Calculated properties

When the reaction HfI4 → HfI3* + I* at a full inhibitor layer of bis(dimethylamino)dimethylsilane (bound by SiMe2(NMe2)2 → SiC4H12N* + C2H6N*; 1.3 per nm²) on bare tungsten(110) (1.48 nm² cell, gas at 10 Pa) is calculated with transition-state theory on r2SCAN+rVV10 (remark: not checked against measurements; from a constrained structure, not a true saddle; the inhibitors move aside, over an unknown barrier; the rate leaves out the wait in a deeper state, so may be far too fast; the top may be a constrained point on the way into the layer; with estimated vibrations), the log10 of the net rate per site in s⁻¹, ignoring competing reactions (250 °C) is -6.2 and the log10 of the net rate per site in s⁻¹, ignoring competing reactions (350 °C) is -5.5.
We ran transition-state theory on optB88-vdW//r2SCAN+rVV10 on the reaction [C5H14NSi]* + HfCp2Me2 → Me* + [C5H14NSi]Hf(C5H5)2Me* (HfCp2Me2 = bis(cyclopentadienyl)dimethylhafnium) at a full inhibitor layer of (dimethylamino)trimethylsilane (bound by SiMe3(NMe2) → SiC5H14N* + ½ H2; 1.9 per nm²) on bare Ru(0001) (1.57 nm² cell, gas at 10 Pa) (remark: not checked against measurements; from a constrained structure, not a true saddle; the product can fall back, so it assumes a further step that takes 1 s; with estimated vibrations) and found that its log10 of the net rate per site in s⁻¹, ignoring competing reactions (150 °C) is -14.4, its log10 of the net rate per site in s⁻¹, ignoring competing reactions (250 °C) is -14.4 and its log10 of the net rate per site in s⁻¹, ignoring competing reactions (350 °C) is -14.4.
When bis(cyclopentadienyl)dihydridomolybdenum adsorbed on a full inhibitor layer of acetic acid (bound by AcOH → C2H3O* + O* + ½ H2; 3.9 per nm²) on bare Mo(110) (1.54 nm² cell) is calculated with r2SCAN+rVV10, the shortest distance from the molecule's H to the surface's Mo is 3.18 Å, the height of the precursor's Mo above the undisturbed layer's top heavy atom is 2.4 Å and the net Bader charge of the adsorbed molecule is 0.10 e.
When the reaction Ru(tmm)(CO)3 → Ru(tmm)(CO)2* + CO (Ru(tmm)(CO)3 = tricarbonyl(trimethylenemethane)ruthenium) on bare noncrystalline Al<sub>2</sub>O<sub>3</sub> (1.11 nm² cell) is calculated with optB88-vdW//r2SCAN+rVV10 (remark: not checked against measurements; one patch of a glass that a learned potential made), the reaction energy (from the separated reactants to the adsorbed products) is -0.17 eV, the reaction energy (from the separated reactants to the separated products) is 0.07 eV and the desorption energy of the gaseous product is 0.24 eV.
We ran transition-state theory on rev-vdW-DF2//r2SCAN+rVV10 on the reaction O-H* + Hf(NMe2)4 → O-Hf(NMe2)3* + HNMe2 (Hf(NMe2)4 = tetrakis(dimethylamido)hafnium) at a full inhibitor layer of 1-octanethiol (bound by OctSH + OH* → C8H17S* + H2O; 4.2 per nm²) on amorphous HfO<sub>2</sub> film surface with an areal OH density of 6.7/nm² (1.19 nm² cell, gas at 10 Pa) (remark: not checked against measurements; from a constrained structure, not a true saddle; one patch of a glass that a learned potential made; with estimated vibrations) and found that its log10 of the rate constant of the reaction from the adsorbed state in s⁻¹ (250 °C) is -41.8.
We ran transition-state theory on rev-vdW-DF2//r2SCAN+rVV10 on the reaction [C4H10O3P]* + Ru(tmm)(CO)3 → [C4H10O3P]Ru(tmm)(CO)2* + CO (Ru(tmm)(CO)3 = tricarbonyl(trimethylenemethane)ruthenium) at a full inhibitor layer of butylphosphonic acid (bound by BuPO3H2 + OH* → PC4H10O3* + H2O; 4.7 per nm²) on amorphous Ta<sub>2</sub>O<sub>5</sub> film surface with an areal OH density of 4.7/nm² (1.27 nm² cell, gas at 10 Pa) (remark: not checked against measurements; a higher saddle may lie on the way; from a constrained structure, not a true saddle; one patch of a glass that a learned potential made; the separated products may be too high; the slab has a lower form; with estimated vibrations) and found that its log10 of the net rate per site in s⁻¹, ignoring competing reactions (150 °C) is -31.4, its log10 of the net rate per site in s⁻¹, ignoring competing reactions (250 °C) is -25.6 and its log10 of the net rate per site in s⁻¹, ignoring competing reactions (350 °C) is -21.6.
When tricarbonyl(trimethylenemethane)ruthenium adsorbed on a full inhibitor layer of imidazole (bound by imidazole → C3H3N2* + ½ H2; 6.1 per nm²), less one molecule per cell, on bare copper(111) (1.48 nm² cell) is calculated with transition-state theory on optB88-vdW//r2SCAN+rVV10 (remark: not checked against measurements; with estimated vibrations), the Arrhenius activation energy of molecular desorption (250 °C) is 0.61 eV, the log10 of the rate constant of molecular desorption in s⁻¹ (150 °C) is 10.3, the log10 of the rate constant of molecular desorption in s⁻¹ (250 °C) is 11.7 and the log10 of the rate constant of molecular desorption in s⁻¹ (350 °C) is 12.6.
We ran HSE06-D3(BJ)//r2SCAN+rVV10 on MoO2Cl2 adsorbed on a full inhibitor layer of octylphosphonic acid (bound by OctPO3H2 + NH2* → PC8H18O3* + NH3; 4.3 per nm²), less one molecule per cell, on amorphous Si3N4 with 4.3 NH2 and 4.3 NH per nm² (1.16 nm² cell) (remark: not checked against measurements; one patch of a glass that a learned potential made; the reference layer relaxed to a lower form; the slab has a lower form) and found that its molecular adsorption energy (negative if bound) is -0.61 eV.